Calculated properties

monoclinic InNi₂Ho₄Ge₄ (C2/m) by r2SCAN → shortest Ni–Ge distance 2.36 angstrom, shortest In–Ge distance 2.83 angstrom, shortest Ho–Ge distance 2.89 angstrom
BaSrMgSn (F-43m) by r2SCAN → density of states at the Fermi level with spin-orbit coupling 0.22 per eV per atom
Sr2MnMoO6 (P21/c) by r2SCAN+U → slope of Eg versus pressure -46.4 meV/GPa, theoretical ∂Eg/∂(ln V) 6.31 eV, theoretical direct-gap volume deformation potential aV 6.56 eV, d(log moment)/d(log volume) 0.17, bulk modulus of elasticity 136 GPa
trigonal NpCuAgCl₆ (P-31c) by r2SCAN+U+rVV10 → net magnetic moment μ 0.33 μB/atom
InHfTe2 (R3m) by r2SCAN+rVV10 → ħω_p (intraband, unscreened) 3.07 eV, unscreened plasma energy (minimum over polarisation directions) 2.00 eV, position of the lowest plasmon resonance 15.24 eV, total solar absorptance of an opaque surface 55 %, visible light transmission (VLT) through a 10 nm film 45 %, energy width ΔE of the hyperbolic window 0.00 eV
tetragonal Ga₁₂IrCa₂ (P4/mmm) by r2SCAN → Ca 3d partial density of states at the Fermi level per eV per Ca atom 0.29, Ir 5d partial density of states at the Fermi level per eV per Ir atom 0.27, Ga 4s partial density of states at the Fermi level per eV per Ga atom 0.039, Ga 4p partial density of states at the Fermi level per eV per Ga atom 0.24
tetragonal Ga₄Rh₅W (P4/mmm) by r2SCAN → average W Bader charge 0.80 e, average Rh Bader charge -0.68 e, average Ga Bader charge 0.65 e
monoclinic IrHg₃K₂O₆ (C2/m) by r2SCAN → number of electrons in occupied 2p states per O atom 5.0, normalized first moment of the occupied O 2p projected density of states about EF -3.56 eV